Relaxed structures from a DFT study of a Ga vacancy near the interface of pseudomorphic Al0.5Ga0.5N on GaN(0001)

They can include metastable forms and reference structures, such as a clean host or a free molecule. Learned potentials proposed many of the starting structures, and made any amorphous part.

A periodic cell (Al40Ga119N160, charge +3), relaxed in r2SCAN:
319
Lattice="12.7344 0 0 0 11.0283 0 0 0 25.6158" pbc="T T T"
N 3.177 1.84 0.689
N 6.363 1.842 0.736
N 9.544 1.839 0.691
N 12.732 1.84 0.734
N 1.586 4.597 0.69
N 4.771 4.6 0.737
N 7.95 4.597 0.69
N 11.139 4.597 0.735
N 3.181 7.354 0.737
N 6.358 7.353 0.69
N 9.546 7.354 0.735
N 12.729 7.352 0.689
N 1.59 10.111 0.734
N 4.768 10.109 0.69
N 7.954 10.111 0.736
N 11.136 10.11 0.689
Ga 4.764 0.917 1.344
Ga 11.133 0.917 1.345
Ga 3.173 3.674 1.347
Ga 9.54 3.674 1.344
Ga 1.581 6.431 1.347
Ga 7.947 6.432 1.347
Ga 6.356 9.188 1.347
Ga 12.724 9.188 1.344
Ga 1.593 0.923 1.356
Ga 7.959 0.923 1.357
Ga 0 3.679 1.356
Ga 6.367 3.681 1.359
Ga 4.776 6.438 1.362
Ga 11.143 6.437 1.355
Ga 3.184 9.194 1.359
Ga 9.551 9.195 1.356
N 1.59 0.914 3.311
N 4.769 0.912 3.305
N 7.956 0.915 3.313
N 11.137 0.913 3.304
N 3.179 3.669 3.309
N 6.363 3.672 3.317
N 9.544 3.67 3.303
N 12.732 3.671 3.31
N 1.587 6.428 3.308
N 4.773 6.429 3.32
N 7.951 6.429 3.309
N 11.14 6.43 3.31
N 3.182 9.185 3.316
N 6.361 9.183 3.31
N 9.549 9.187 3.312
N 12.729 9.185 3.303
Ga 3.179 1.829 3.936
Ga 6.362 1.83 3.931
Ga 9.549 1.833 3.933
Ga 12.73 1.831 3.932
Ga 1.586 4.588 3.932
Ga 4.77 4.589 3.936
Ga 7.958 4.59 3.933
Ga 11.138 4.589 3.929
Ga 3.178 7.346 3.936
Ga 6.364 7.348 3.941
Ga 9.548 7.347 3.929
Ga 12.729 7.349 3.934
Ga 1.585 10.103 3.931
Ga 4.772 10.105 3.936
Ga 7.956 10.104 3.932
Ga 11.141 10.105 3.936
N -0.001 1.823 5.897
N 3.179 1.82 5.903
N 6.363 1.823 5.899
N 9.55 1.827 5.897
N 1.586 4.581 5.895
N 4.771 4.585 5.912
N 7.958 4.584 5.898
N 11.14 4.584 5.892
N 3.18 7.34 5.911
N 6.362 7.342 5.916
N 9.549 7.342 5.895
N 12.729 7.344 5.896
N 1.589 10.096 5.897
N 4.772 10.099 5.902
N 7.957 10.098 5.899
N 11.143 10.097 5.899
Ga 1.585 0.901 6.523
Ga 4.772 0.906 6.522
Ga 7.96 0.909 6.514
Ga 11.142 0.907 6.518
Ga 3.171 3.657 6.507
Ga 6.371 3.659 6.506
Ga 9.553 3.664 6.514
Ga 12.727 3.66 6.515
Ga 1.579 6.417 6.507
Ga 4.769 6.422 6.52
Ga 7.964 6.42 6.509
Ga 11.14 6.42 6.514
Ga -0.001 9.179 6.523
Ga 3.178 9.185 6.514
Ga 6.365 9.188 6.515
Ga 9.552 9.179 6.515
N 1.587 0.887 8.5
N 4.773 0.894 8.498
N 7.962 0.906 8.486
N 11.143 0.902 8.483
N 3.17 3.646 8.479
N 6.374 3.651 8.485
N 9.551 3.662 8.481
N 12.729 3.652 8.482
N 1.575 6.408 8.473
N 4.769 6.415 8.541
N 7.965 6.416 8.485
N 11.14 6.414 8.481
N 0.007 9.175 8.494
N 3.181 9.178 8.492
N 6.365 9.188 8.496
N 9.554 9.175 8.486
Ga 4.768 4.532 9.045
Ga 3.174 1.808 9.101
Ga 6.369 1.809 9.098
Ga 9.559 1.826 9.098
Ga 12.73 1.817 9.109
Ga 1.578 4.574 9.101
Ga 7.968 4.576 9.094
Ga 11.143 4.577 9.104
Ga 3.13 7.347 9.062
Ga 9.561 7.339 9.1
Ga 12.725 7.335 9.108
Ga 6.398 7.356 9.054
Ga 1.591 10.084 9.131
Ga 4.766 10.09 9.118
Ga 7.972 10.101 9.098
Ga 11.149 10.096 9.104
N 0.005 1.801 11.079
N 3.181 1.806 11.072
N 6.361 1.813 11.076
N 9.559 1.828 11.065
N 4.766 4.545 11.08
N 1.587 4.565 11.055
N 7.959 4.581 11.068
N 11.143 4.574 11.073
N -0.001 7.335 11.06
N 3.147 7.314 11.081
N 6.373 7.346 11.094
N 9.546 7.337 11.072
N 1.627 10.051 11.134
N 4.76 10.073 11.118
N 7.964 10.097 11.073
N 11.155 10.092 11.072
Ga 4.759 6.406 11.265
Ga 1.59 0.879 11.696
Ga 4.766 0.903 11.693
Ga 7.973 0.913 11.673
Ga 11.142 0.898 11.702
Ga 3.144 3.639 11.672
Ga 12.732 3.646 11.693
Ga 6.384 3.651 11.662
Ga 9.559 3.66 11.698
Ga 7.976 6.41 11.68
Ga 11.151 6.415 11.686
Ga 3.202 9.105 11.738
Ga 6.38 9.2 11.688
Ga 9.565 9.177 11.681
Ga 12.732 9.154 11.708
Ga 1.553 6.384 11.776
N 8.003 0.963 13.638
N 6.393 3.707 13.634
N 1.437 6.323 13.65
N 11.148 6.438 13.647
N 9.588 9.204 13.648
N 1.628 0.862 13.662
N 4.74 0.9 13.677
N 11.102 0.881 13.677
N 0.017 3.632 13.654
N 3.115 3.608 13.658
N 9.508 3.665 13.673
N 7.92 6.417 13.659
N 12.705 9.146 13.687
N 6.375 9.226 13.673
N 3.288 9.04 13.864
Al 1.549 4.608 14.225
Al 0.016 7.307 14.223
Al 3.146 1.778 14.265
Ga 6.396 1.814 14.27
Ga 12.723 1.803 14.267
Al 9.569 1.854 14.255
Ga 4.736 4.241 14.339
Al 7.969 4.602 14.262
Ga 11.151 4.584 14.255
Ga 9.601 7.36 14.266
Ga 1.538 10.068 14.33
Al 11.15 10.101 14.259
Al 4.867 10.169 14.308
Ga 8.034 10.173 14.275
Al 6.68 7.562 14.355
N 3.656 7.83 14.498
N 3.518 7.731 15.771
N 9.519 1.835 16.149
N 1.541 4.556 16.141
N 7.927 4.601 16.148
N 6.381 7.374 16.14
N 12.667 7.357 16.142
N 3.145 1.843 16.156
N 0.014 1.851 16.226
N 6.406 1.901 16.218
N 4.789 4.649 16.179
N 11.166 4.626 16.223
N 9.567 7.393 16.221
N 11.107 10.095 16.154
N 4.792 10.185 16.173
N 7.999 10.158 16.226
N 1.589 10.168 16.255
Al 4.847 6.463 16.712
Ga 11.122 0.916 16.814
Al 1.572 0.962 16.822
Ga 4.784 0.995 16.835
Al 7.974 0.954 16.813
Al 12.693 3.648 16.8
Ga 3.138 3.679 16.832
Al 6.403 3.706 16.814
Ga 9.546 3.677 16.81
Ga 7.987 6.427 16.836
Al 11.099 6.442 16.802
Al 9.558 9.214 16.814
Ga 12.704 9.205 16.833
Ga 6.383 9.257 16.847
Al 3.197 9.389 16.793
Ga 1.291 6.28 16.855
N 4.782 6.494 18.587
N 3.219 9.228 18.647
N 1.624 0.961 18.698
N 7.984 0.963 18.693
N 0.028 3.712 18.683
N 6.388 3.728 18.682
N 1.554 6.433 18.724
N 11.168 6.47 18.685
N 9.579 9.227 18.695
N 4.74 0.93 18.768
N 11.102 0.915 18.762
N 3.148 3.68 18.756
N 9.509 3.675 18.757
N 7.916 6.432 18.762
N 6.335 9.196 18.765
N 12.694 9.189 18.769
Al 9.541 1.854 19.349
Ga 4.774 4.633 19.332
Ga 3.189 7.386 19.32
Al 6.351 7.372 19.328
Ga 1.588 10.135 19.348
Al 4.771 10.133 19.346
Al 3.174 1.852 19.357
Ga 6.374 1.868 19.36
Ga 12.73 1.855 19.356
Al 1.577 4.588 19.354
Al 7.95 4.609 19.351
Ga 11.139 4.613 19.351
Ga 9.551 7.379 19.359
Al 12.702 7.379 19.355
Ga 7.972 10.14 19.361
Al 11.127 10.127 19.354
N 3.142 1.836 21.231
N 9.508 1.831 21.229
N 1.549 4.591 21.222
N 7.915 4.588 21.226
N 6.314 7.342 21.205
N 12.694 7.341 21.224
N 4.729 10.103 21.219
N 11.1 10.101 21.232
N 0.025 1.869 21.299
N 6.391 1.874 21.3
N 4.798 4.638 21.275
N 11.166 4.625 21.295
N 3.207 7.384 21.261
N 9.573 7.383 21.299
N 1.62 10.139 21.289
N 7.982 10.141 21.301
Al 1.591 0.936 21.881
Ga 4.76 0.928 21.884
Al 7.958 0.937 21.886
Ga 11.125 0.926 21.885
Ga 3.17 3.688 21.881
Al 6.364 3.697 21.879
Ga 9.534 3.682 21.884
Al 12.73 3.691 21.883
Ga 1.577 6.442 21.88
Ga 7.937 6.44 21.878
Al 11.138 6.445 21.884
Al 4.77 6.452 21.876
Al 3.182 9.206 21.876
Ga 6.349 9.196 21.877
Al 9.549 9.206 21.886
Ga 12.718 9.199 21.883
N 1.622 0.946 23.765
N 4.735 0.905 23.829
N 7.987 0.949 23.769
N 11.102 0.907 23.831
N 0.031 3.706 23.766
N 3.145 3.666 23.825
N 6.392 3.708 23.764
N 9.509 3.665 23.83
N 1.554 6.422 23.824
N 7.915 6.423 23.825
N 4.802 6.464 23.759
N 11.172 6.462 23.767
N 3.214 9.215 23.76
N 6.325 9.176 23.824
N 9.579 9.219 23.769
N 12.695 9.178 23.827
Ga 0 1.848 24.405
Al 3.175 1.843 24.411
Al 9.541 1.843 24.414
Ga 6.366 1.85 24.406
Al 1.583 4.601 24.412
Ga 4.774 4.608 24.408
Al 7.948 4.601 24.411
Ga 11.142 4.605 24.406
Ga 3.183 7.363 24.408
Al 6.356 7.358 24.412
Ga 9.548 7.362 24.405
Al 12.725 7.357 24.412
Ga 1.592 10.119 24.405
Al 4.766 10.113 24.411
Ga 7.957 10.12 24.405
Al 11.133 10.114 24.413

A periodic cell (Al40Ga119N160, charge +1, net moment 2 μB), relaxed in r2SCAN:
319
Lattice="12.7344 0 0 0 11.0283 0 0 0 25.6158" pbc="T T T"
N 0 1.837 0.731
N 3.18 1.835 0.684
N 6.367 1.838 0.731
N 9.547 1.836 0.686
N 1.588 4.592 0.684
N 4.775 4.594 0.729
N 7.955 4.592 0.685
N 11.142 4.594 0.73
N 6.363 7.349 0.684
N 12.731 7.349 0.683
N 3.183 7.351 0.729
N 9.55 7.352 0.73
N 1.592 10.109 0.729
N 4.772 10.107 0.685
N 7.959 10.109 0.731
N 11.139 10.107 0.684
Ga 4.768 0.915 1.342
Ga 11.136 0.914 1.342
Ga 3.176 3.671 1.34
Ga 9.543 3.672 1.342
Ga 1.584 6.428 1.34
Ga 7.951 6.428 1.341
Ga 6.36 9.186 1.34
Ga 12.727 9.185 1.339
Ga 1.596 0.921 1.353
Ga 7.962 0.921 1.355
Ga 0.003 3.677 1.353
Ga 6.37 3.678 1.354
Ga 4.779 6.434 1.352
Ga 11.145 6.434 1.351
Ga 3.187 9.191 1.352
Ga 9.555 9.192 1.353
N 1.592 0.919 3.307
N 4.771 0.918 3.301
N 7.958 0.92 3.308
N 11.139 0.916 3.301
N 3.18 3.672 3.298
N 6.367 3.676 3.307
N 9.545 3.674 3.3
N 12.733 3.674 3.306
N 1.586 6.429 3.299
N 4.775 6.432 3.306
N 7.954 6.429 3.299
N 11.14 6.432 3.304
N 3.184 9.19 3.306
N 6.364 9.188 3.298
N 9.551 9.19 3.307
N 12.731 9.188 3.296
Ga 3.182 1.837 3.94
Ga 6.364 1.838 3.935
Ga 9.55 1.838 3.937
Ga 12.732 1.835 3.934
Ga 1.59 4.59 3.933
Ga 4.772 4.591 3.932
Ga 7.956 4.594 3.938
Ga 11.139 4.593 3.932
Ga 3.18 7.349 3.929
Ga 9.547 7.35 3.931
Ga 6.366 7.351 3.933
Ga 12.73 7.352 3.931
Ga 1.588 10.107 3.93
Ga 4.776 10.109 3.933
Ga 7.957 10.108 3.931
Ga 11.143 10.108 3.937
N 0 1.833 5.895
N 3.18 1.836 5.902
N 6.364 1.841 5.897
N 9.55 1.839 5.895
N 1.589 4.585 5.889
N 4.771 4.591 5.891
N 7.953 4.593 5.898
N 11.139 4.593 5.891
N 3.178 7.349 5.888
N 9.546 7.35 5.89
N 6.366 7.352 5.89
N 12.725 7.353 5.886
N 1.589 10.108 5.889
N 4.776 10.11 5.89
N 7.96 10.111 5.891
N 11.144 10.107 5.895
Ga 1.589 0.913 6.528
Ga 4.774 0.918 6.523
Ga 7.957 0.921 6.521
Ga 11.141 0.917 6.522
Ga 3.182 3.676 6.528
Ga 6.36 3.678 6.531
Ga 9.548 3.677 6.523
Ga 12.729 3.671 6.522
Ga 1.579 6.425 6.502
Ga 4.774 6.43 6.511
Ga 7.955 6.433 6.522
Ga 11.136 6.431 6.521
Ga 0.002 9.188 6.524
Ga 3.182 9.191 6.51
Ga 6.369 9.191 6.515
Ga 9.551 9.187 6.519
N 1.565 6.416 8.448
N 1.592 0.907 8.499
N 4.775 0.917 8.485
N 7.957 0.927 8.483
N 11.14 0.917 8.482
N 3.185 3.678 8.495
N 6.353 3.682 8.503
N 9.544 3.679 8.483
N 12.726 3.666 8.483
N 4.773 6.434 8.471
N 7.952 6.434 8.482
N 11.132 6.429 8.48
N 0.009 9.188 8.489
N 3.188 9.188 8.469
N 6.374 9.194 8.473
N 9.555 9.188 8.48
Ga 3.185 1.836 9.109
Ga 6.363 1.838 9.113
Ga 9.553 1.843 9.107
Ga 12.73 1.831 9.113
Ga 1.581 4.592 9.11
Ga 4.765 4.614 9.127
Ga 7.956 4.599 9.111
Ga 11.138 4.593 9.114
Ga 3.151 7.334 9.051
Ga 9.544 7.35 9.112
Ga 12.728 7.342 9.108
Ga 6.362 7.36 9.101
Ga 1.605 10.092 9.121
Ga 4.782 10.103 9.1
Ga 7.966 10.114 9.1
Ga 11.147 10.107 9.105
N 3.104 7.308 10.97
N 0.003 1.818 11.08
N 3.189 1.832 11.077
N 6.355 1.844 11.085
N 9.56 1.85 11.068
N 1.581 4.577 11.059
N 4.755 4.644 11.136
N 7.948 4.601 11.077
N 11.136 4.591 11.077
N 9.53 7.349 11.077
N 12.715 7.344 11.058
N 6.353 7.374 11.064
N 1.631 10.069 11.123
N 4.79 10.096 11.063
N 7.982 10.13 11.058
N 11.157 10.109 11.066
Ga 1.598 0.897 11.676
Ga 4.77 0.896 11.696
Ga 7.97 0.935 11.686
Ga 11.139 0.913 11.705
Ga 3.159 3.675 11.689
Ga 6.353 3.691 11.682
Ga 9.544 3.684 11.71
Ga 12.731 3.668 11.7
Ga 7.929 6.442 11.701
Ga 11.131 6.433 11.703
Ga 4.696 6.527 11.664
Ga 3.225 9.081 11.657
Ga 0 9.165 11.684
Ga 6.407 9.215 11.707
Ga 9.561 9.191 11.687
Ga 1.563 6.414 11.764
N 4.628 7.401 13.475
N 3.934 8.6 13.472
N 1.623 0.884 13.649
N 8.019 0.99 13.646
N 1.405 6.315 13.645
N 9.614 9.204 13.644
N 4.733 0.839 13.679
N 11.103 0.89 13.683
N 3.115 3.601 13.674
N 0.009 3.651 13.657
N 6.37 3.7 13.654
N 9.499 3.685 13.681
N 7.844 6.433 13.676
N 11.116 6.455 13.659
N 12.683 9.145 13.668
N 6.536 9.294 13.679
Al 3.173 1.765 14.269
Ga 6.382 1.795 14.27
Ga 12.702 1.842 14.28
Al 9.563 1.876 14.263
Al 1.556 4.608 14.257
Al 7.94 4.621 14.266
Ga 11.138 4.606 14.265
Al -0.001 7.3 14.254
Ga 9.52 7.356 14.27
Al 6.397 7.521 14.269
Al 4.937 10.056 14.269
Al 11.124 10.103 14.263
Ga 8.076 10.182 14.291
Ga 4.722 4.297 14.36
Ga 1.343 10.182 14.36
N 6.332 7.348 16.144
N 4.757 10.087 16.144
N 0.031 1.84 16.234
N 3.154 1.81 16.157
N 9.524 1.826 16.159
N 6.398 1.855 16.224
N 1.546 4.552 16.159
N 4.798 4.607 16.219
N 7.919 4.581 16.157
N 11.168 4.609 16.229
N 12.679 7.327 16.158
N 9.565 7.373 16.23
N 1.625 10.118 16.225
N 11.119 10.085 16.158
N 8.014 10.145 16.25
N 3.198 7.358 16.439
Al 1.597 0.935 16.82
Ga 4.774 0.911 16.811
Al 7.977 0.931 16.814
Ga 11.13 0.909 16.815
Ga 3.136 3.663 16.828
Al 6.394 3.671 16.814
Ga 9.544 3.677 16.808
Al 12.724 3.671 16.803
Ga 1.549 6.406 16.773
Al 4.804 6.434 16.788
Ga 7.948 6.433 16.807
Al 11.13 6.43 16.799
Ga 12.704 9.15 16.83
Al 3.204 9.211 16.792
Ga 6.383 9.198 16.822
Al 9.562 9.191 16.814
N 1.627 0.934 18.697
N 7.993 0.945 18.7
N 0.029 3.688 18.693
N 6.397 3.695 18.692
N 4.818 6.445 18.682
N 11.17 6.451 18.691
N 3.22 9.219 18.685
N 9.589 9.208 18.701
N 4.745 0.898 18.76
N 11.108 0.897 18.767
N 3.15 3.652 18.766
N 9.514 3.658 18.763
N 1.549 6.405 18.755
N 7.922 6.415 18.76
N 6.34 9.173 18.765
N 12.704 9.169 18.769
Ga 0.002 1.84 19.346
Al 3.181 1.829 19.345
Ga 6.375 1.841 19.348
Al 9.546 1.838 19.343
Al 1.578 4.589 19.338
Ga 4.781 4.596 19.346
Al 7.953 4.594 19.34
Ga 11.146 4.598 19.341
Ga 3.184 7.35 19.32
Al 6.365 7.349 19.34
Al 12.725 7.34 19.338
Ga 9.556 7.354 19.344
Ga 1.599 10.109 19.349
Al 4.775 10.106 19.342
Ga 7.973 10.117 19.346
Al 11.137 10.106 19.347
N 3.147 1.814 21.228
N 9.515 1.817 21.229
N 1.554 4.571 21.225
N 7.92 4.573 21.226
N 6.329 7.331 21.225
N 12.696 7.329 21.225
N 4.739 10.087 21.226
N 11.107 10.087 21.231
N 0.031 1.853 21.298
N 6.396 1.855 21.299
N 4.804 4.612 21.295
N 11.172 4.611 21.296
N 3.214 7.368 21.282
N 9.579 7.368 21.298
N 1.623 10.124 21.297
N 7.99 10.127 21.299
Al 1.595 0.919 21.875
Ga 4.765 0.911 21.876
Al 7.963 0.921 21.875
Ga 11.132 0.912 21.876
Al 0.002 3.677 21.873
Ga 3.171 3.669 21.873
Al 6.37 3.678 21.875
Ga 9.54 3.67 21.873
Ga 1.582 6.426 21.867
Al 4.776 6.436 21.869
Ga 7.947 6.426 21.873
Al 11.145 6.433 21.873
Al 3.188 9.188 21.87
Ga 6.358 9.184 21.873
Al 9.554 9.191 21.875
Ga 12.724 9.18 21.874
N 1.627 0.938 23.764
N 4.74 0.897 23.827
N 7.993 0.939 23.765
N 11.107 0.898 23.828
N 0.034 3.695 23.763
N 3.147 3.654 23.825
N 6.401 3.696 23.764
N 9.514 3.655 23.826
N 1.557 6.411 23.822
N 7.922 6.412 23.826
N 4.809 6.453 23.76
N 11.177 6.452 23.763
N 3.219 9.208 23.761
N 6.331 9.169 23.826
N 9.585 9.209 23.764
N 12.699 9.168 23.826
Ga 0.004 1.839 24.398
Al 3.179 1.834 24.405
Ga 6.371 1.84 24.399
Al 9.546 1.835 24.406
Al 1.587 4.592 24.404
Ga 4.778 4.597 24.397
Al 7.954 4.592 24.405
Ga 11.146 4.596 24.398
Al 6.362 7.348 24.404
Al 12.73 7.348 24.404
Ga 3.187 7.353 24.397
Ga 9.554 7.353 24.397
Ga 1.596 10.11 24.397
Al 4.771 10.105 24.405
Ga 7.963 10.111 24.398
Al 11.138 10.106 24.405

A periodic cell (Al40Ga119N160, charge +1), relaxed in r2SCAN:
319
Lattice="12.7344 0 0 0 11.0283 0 0 0 25.6158" pbc="T T T"
N 0 1.839 0.732
N 3.18 1.837 0.686
N 6.367 1.839 0.732
N 9.548 1.837 0.686
N 1.589 4.594 0.686
N 4.776 4.596 0.732
N 7.956 4.594 0.686
N 11.143 4.596 0.732
N 3.184 7.353 0.732
N 6.364 7.351 0.686
N 9.551 7.353 0.732
N 12.732 7.351 0.686
N 1.592 10.11 0.732
N 4.772 10.108 0.686
N 7.959 10.11 0.732
N 11.14 10.108 0.686
Ga 4.769 0.916 1.341
Ga 11.136 0.916 1.341
Ga 3.177 3.673 1.342
Ga 9.544 3.673 1.341
Ga 1.585 6.43 1.342
Ga 7.952 6.43 1.341
Ga 6.36 9.187 1.342
Ga 12.727 9.187 1.341
Ga 1.596 0.922 1.353
Ga 7.963 0.922 1.353
Ga 0.004 3.679 1.353
Ga 6.371 3.679 1.353
Ga 4.779 6.436 1.354
Ga 11.146 6.436 1.353
Ga 3.188 9.193 1.354
Ga 9.555 9.193 1.353
N 1.592 0.919 3.307
N 4.772 0.917 3.3
N 7.959 0.92 3.307
N 11.139 0.918 3.3
N 0 3.676 3.307
N 3.18 3.675 3.301
N 6.367 3.676 3.308
N 9.547 3.674 3.3
N 1.588 6.431 3.301
N 4.775 6.434 3.308
N 7.955 6.431 3.3
N 11.143 6.434 3.307
N 3.184 9.19 3.308
N 6.363 9.188 3.301
N 9.551 9.191 3.307
N 12.731 9.188 3.3
Ga 3.183 1.837 3.934
Ga 6.365 1.837 3.931
Ga 9.55 1.838 3.936
Ga 12.731 1.837 3.931
Ga 1.591 4.595 3.935
Ga 4.773 4.594 3.932
Ga 7.958 4.595 3.935
Ga 11.14 4.594 3.931
Ga -0.001 7.352 3.935
Ga 3.181 7.351 3.932
Ga 6.367 7.352 3.936
Ga 9.548 7.351 3.931
Ga 1.589 10.108 3.932
Ga 4.774 10.109 3.936
Ga 7.957 10.108 3.931
Ga 11.141 10.109 3.935
N 3.182 1.836 5.893
N 6.365 1.837 5.891
N 9.549 1.837 5.894
N 12.732 1.836 5.891
N 1.589 4.594 5.895
N 4.773 4.594 5.893
N 7.958 4.594 5.893
N 11.139 4.594 5.891
N 3.181 7.351 5.894
N 6.365 7.351 5.895
N 9.548 7.351 5.891
N 12.732 7.351 5.895
N 1.59 10.108 5.893
N 4.773 10.108 5.895
N 7.957 10.109 5.891
N 11.14 10.109 5.893
Ga 1.589 0.918 6.519
Ga 4.774 0.919 6.52
Ga 7.957 0.918 6.521
Ga 11.14 0.918 6.521
Ga 3.182 3.673 6.518
Ga 6.366 3.674 6.519
Ga 9.549 3.675 6.522
Ga 12.73 3.674 6.519
Ga 1.589 6.432 6.52
Ga 4.773 6.431 6.52
Ga 7.958 6.431 6.52
Ga 11.138 6.431 6.519
Ga 3.181 9.189 6.52
Ga 6.367 9.19 6.518
Ga 9.548 9.189 6.52
Ga 12.731 9.19 6.518
N 1.589 0.918 8.482
N 4.774 0.919 8.48
N 7.957 0.918 8.483
N 11.139 0.918 8.481
N 3.181 3.671 8.477
N 6.366 3.674 8.482
N 9.548 3.675 8.482
N 12.729 3.673 8.482
N 1.589 6.431 8.484
N 4.772 6.431 8.487
N 7.958 6.431 8.479
N 11.138 6.43 8.481
N 3.181 9.188 8.487
N 6.367 9.19 8.477
N 9.548 9.189 8.483
N 12.729 9.19 8.477
Ga 3.182 1.834 9.108
Ga 6.365 1.836 9.11
Ga 9.549 1.838 9.109
Ga 12.729 1.835 9.11
Ga 1.589 4.587 9.099
Ga 4.772 4.587 9.102
Ga 7.958 4.594 9.108
Ga 11.138 4.593 9.111
Ga 3.179 7.349 9.099
Ga 6.371 7.354 9.1
Ga 9.547 7.351 9.109
Ga 12.727 7.353 9.099
Ga 1.583 10.109 9.103
Ga 4.779 10.11 9.101
Ga 7.957 10.109 9.111
Ga 11.139 10.11 9.107
N 3.183 1.832 11.071
N 6.364 1.835 11.074
N 9.551 1.84 11.069
N 12.729 1.832 11.073
N 1.592 4.586 11.059
N 4.767 4.585 11.065
N 7.957 4.597 11.07
N 11.138 4.593 11.075
N 3.177 7.346 11.091
N 6.37 7.357 11.06
N 9.545 7.351 11.073
N 12.729 7.355 11.059
N 1.582 10.104 11.067
N 4.78 10.108 11.062
N 7.955 10.108 11.075
N 11.141 10.11 11.069
Ga 1.588 0.916 11.694
Ga 4.775 0.916 11.704
Ga 7.96 0.92 11.696
Ga 11.136 0.917 11.706
Ga 3.178 3.668 11.701
Ga 6.367 3.675 11.693
Ga 9.546 3.675 11.709
Ga 12.73 3.672 11.692
Ga 1.581 6.425 11.674
Ga 4.777 6.429 11.661
Ga 7.956 6.432 11.703
Ga 11.138 6.432 11.692
Ga 3.183 9.189 11.664
Ga 6.367 9.19 11.704
Ga 9.55 9.191 11.696
Ga 12.726 9.188 11.702
N 1.334 6.282 13.601
N 5.014 6.33 13.582
N 3.215 9.447 13.588
N 1.615 0.939 13.655
N 4.755 0.911 13.678
N 7.993 0.94 13.654
N 11.104 0.9 13.678
N 3.149 3.643 13.679
N 0.017 3.678 13.652
N 6.402 3.691 13.652
N 9.515 3.659 13.68
N 7.938 6.417 13.676
N 11.158 6.448 13.651
N 6.346 9.179 13.681
N 9.581 9.209 13.655
N 12.691 9.176 13.679
Al 3.184 1.823 14.264
Ga 6.382 1.84 14.278
Al 9.549 1.843 14.263
Ga 12.718 1.828 14.278
Al 1.586 4.528 14.282
Ga 4.764 4.547 14.294
Al 7.96 4.598 14.263
Ga 11.136 4.593 14.275
Al 6.418 7.386 14.286
Ga 9.55 7.361 14.278
Al 12.679 7.381 14.283
Ga 1.545 10.121 14.296
Al 4.832 10.139 14.287
Ga 7.974 10.12 14.278
Al 11.13 10.117 14.264
N 3.15 1.817 16.159
N 9.517 1.82 16.158
N 0.024 1.855 16.234
N 6.4 1.855 16.234
N 1.558 4.565 16.163
N 4.805 4.601 16.236
N 7.925 4.578 16.158
N 11.171 4.614 16.233
N 6.342 7.34 16.164
N 12.692 7.34 16.163
N 9.58 7.372 16.234
N 1.611 10.133 16.238
N 4.752 10.096 16.165
N 7.989 10.128 16.235
N 11.108 10.091 16.159
N 3.21 7.372 16.444
Al 1.59 0.932 16.809
Ga 4.771 0.927 16.816
Al 7.967 0.923 16.807
Ga 11.129 0.915 16.812
Ga 3.175 3.665 16.822
Al 6.38 3.673 16.808
Ga 9.542 3.671 16.809
Al 12.728 3.674 16.809
Ga 1.547 6.408 16.803
Al 4.824 6.41 16.808
Ga 7.962 6.425 16.815
Al 11.138 6.433 16.809
Al 3.187 9.247 16.811
Ga 6.366 9.19 16.824
Al 9.555 9.195 16.808
Ga 12.718 9.191 16.823
N 1.625 0.941 18.697
N 7.993 0.94 18.697
N 0.032 3.696 18.696
N 6.402 3.697 18.696
N 4.814 6.451 18.697
N 11.175 6.454 18.696
N 3.217 9.219 18.7
N 9.585 9.211 18.697
N 4.743 0.903 18.767
N 11.108 0.901 18.766
N 3.15 3.656 18.769
N 9.517 3.659 18.764
N 1.554 6.412 18.764
N 7.927 6.416 18.767
N 6.336 9.174 18.771
N 12.7 9.173 18.771
Ga 0.004 1.843 19.345
Al 3.177 1.833 19.345
Ga 6.377 1.843 19.346
Al 9.545 1.837 19.342
Al 1.584 4.587 19.343
Ga 4.783 4.593 19.348
Al 7.955 4.593 19.343
Ga 11.147 4.6 19.344
Ga 3.189 7.357 19.34
Al 6.368 7.353 19.346
Ga 9.558 7.359 19.346
Al 12.723 7.351 19.344
Ga 1.592 10.119 19.349
Al 4.776 10.111 19.346
Ga 7.97 10.117 19.347
Al 11.134 10.109 19.345
N 3.147 1.817 21.231
N 9.514 1.818 21.229
N 1.555 4.575 21.229
N 7.922 4.575 21.229
N 6.33 7.332 21.23
N 12.698 7.332 21.229
N 4.739 10.089 21.231
N 11.105 10.089 21.231
N 0.03 1.857 21.3
N 6.397 1.857 21.3
N 4.805 4.614 21.3
N 11.172 4.614 21.299
N 3.214 7.371 21.294
N 9.581 7.371 21.3
N 1.622 10.128 21.301
N 7.989 10.128 21.301
Al 1.595 0.923 21.876
Ga 4.765 0.915 21.876
Al 7.963 0.923 21.875
Ga 11.132 0.915 21.875
Al 0.002 3.679 21.875
Ga 3.172 3.671 21.875
Al 6.372 3.679 21.875
Ga 9.54 3.671 21.874
Ga 1.582 6.428 21.874
Al 4.779 6.437 21.874
Ga 7.949 6.427 21.875
Al 11.146 6.436 21.875
Al 3.187 9.193 21.875
Ga 6.358 9.186 21.875
Al 9.554 9.193 21.876
Ga 12.723 9.185 21.875
N 1.626 0.94 23.766
N 4.74 0.899 23.829
N 7.994 0.94 23.766
N 11.107 0.899 23.828
N 0.035 3.697 23.765
N 3.148 3.657 23.828
N 6.402 3.697 23.766
N 9.515 3.657 23.828
N 1.557 6.414 23.827
N 7.923 6.413 23.828
N 4.809 6.454 23.765
N 11.177 6.454 23.765
N 3.218 9.211 23.765
N 6.332 9.17 23.828
N 9.585 9.211 23.766
N 12.699 9.17 23.828
Ga 0.004 1.841 24.399
Al 3.179 1.836 24.407
Ga 6.371 1.841 24.399
Al 9.547 1.837 24.406
Al 1.587 4.594 24.406
Ga 4.779 4.598 24.399
Al 7.955 4.594 24.406
Ga 11.146 4.598 24.398
Ga 3.188 7.355 24.399
Al 6.363 7.35 24.406
Ga 9.555 7.355 24.399
Al 12.73 7.35 24.406
Ga 1.596 10.112 24.399
Al 4.771 10.107 24.406
Ga 7.963 10.113 24.399
Al 11.138 10.108 24.406
